{"compound": "La4SnPbO10", "space_group": "P2/m", "system": "+3% uniaxial deformation along [010]", "method": "DFT-PBEsol", "electron effective mass m* [m_0]": 0.37}
{"compound": "BaMg2As2O8", "space_group": "R-3", "method": "TASK", "electron effective mass m* [m_0]": 0.57}
{"compound": "BaCaHf2O6", "space_group": "Fm-3m", "method": "r²SCAN+rVV10", "electron effective mass m* [m_0]": 0.50}
{"compound": "C3H2F6O4S2", "space_group": "P21", "system": "at a pressure of 1 GPa", "method": "EV93", "remark": "doubtful", "electron effective mass m* [m_0]": 4.09}
{"compound": "Sr2Ta2O7", "space_group": "Cmcm", "method": "DFT-PBEsol", "electron effective mass m* [m_0]": 0.68}
{"compound": "carbon ditelluride (CTe2)", "space_group": "Pbcn", "system": "(001)-plane biaxial strain: +0.8%", "method": "r²SCAN+D3(BJ)", "remark": "doubtful", "electron effective mass m* [m_0]": 0.74}
{"compound": "Rb6OSe2", "space_group": "P-3m1", "method": "MS2", "electron effective mass m* [m_0]": 0.32}
{"compound": "MgVSbO6", "space_group": "Cm", "method": "DFT-r2SCAN", "electron effective mass m* [m_0]": 3.40}
{"compound": "indium(II) sulfide (InS)", "space_group": "Pnnm", "system": "uniaxial [100] strain of +3%, laterally clamped", "method": "DFT-HSE06", "electron effective mass m* [m_0]": 0.61, "experiment": "unstrained InS (orthorhombic, Pnnm): electron mass 0.4 m_e"}
{"compound": "C4Cl3CoO4Ge", "space_group": "R3", "method": "HISS", "electron effective mass m* [m_0]": 2.54}
{"compound": "anatase TiO2", "space_group": "I41/amd", "method": "GLLB-SC", "electron effective mass m* [m_0]": 0.80, "experiment": "electron mass 1 m_e (anatase, smallest effective mass, slightly oxygen-deficient)"}
{"compound": "SnPt2O6", "space_group": "C2/m", "system": "+4.5% shear deformation between [001] and [010]", "method": "rev-vdW-DF2", "remark": "doubtful", "electron effective mass m* [m_0]": 1.18}
{"compound": "SrPbSn2O6", "space_group": "I-42m", "system": "biaxially strained by +3% in the (100) plane, cell otherwise fixed", "method": "DFT (LDA)", "electron effective mass m* [m_0]": 0.47}
{"compound": "coesite (silicon(IV) oxide)", "space_group": "C2/c", "method": "DFT-PBEsol", "electron effective mass m* [m_0]": 0.47, "experiment": "SiO2 (amorphous): electron mass 0.5 m_e (film, tunnelling effective mass, thermally grown thin oxide, Fowler-Nordheim tunnelling)"}
{"compound": "platinum disulphide (PtS2)", "space_group": "P63mc", "method": "SCAN", "electron effective mass m* [m_0]": 0.33}
{"compound": "In2O3", "space_group": "C2/m", "method": "DFT-r2SCAN", "electron effective mass m* [m_0]": 0.16, "experiment": "In2O3 (Ia-3): electron mass 0.3 m_e (crystalline)"}
{"compound": "Ga2B2P3Sb", "space_group": "R3m", "system": "+3% biaxial strain in the (0001) plane", "method": "DFT-HSE06", "electron effective mass m* [m_0]": 0.22}
{"compound": "Ce2HfO6", "space_group": "P-3m1", "system": "-1% uniaxial deformation along [0001]", "method": "LAK", "remark": "doubtful", "electron effective mass m* [m_0]": 4.69}
{"compound": "Rh2O3(II)-type aluminium oxide", "method": "DFT-PBEsol", "electron effective mass m* [m_0]": 0.36}
{"compound": "Cd6S4SeTe", "space_group": "Cm", "method": "DFT-r2SCAN", "electron effective mass m* [m_0]": 0.13}
{"compound": "C31H19N3", "space_group": "Cc", "system": "at 3 GPa", "method": "DFT (LDA)", "electron effective mass m* [m_0]": 4.07}
{"compound": "C5H4N2O2", "space_group": "P21/m", "system": "-3% uniaxial deformation along [010]", "method": "HSE06+D3", "remark": "doubtful", "electron effective mass m* [m_0]": 2.74}
{"compound": "InNbO4", "space_group": "P2/c", "system": "+2% biaxial strain in the (001) plane", "method": "AM05", "remark": "doubtful", "electron effective mass m* [m_0]": 1.03}
{"compound": "CsK2Ag3C6", "space_group": "C2/m", "method": "DFT-HSE06", "remark": "doubtful", "electron effective mass m* [m_0]": 0.75}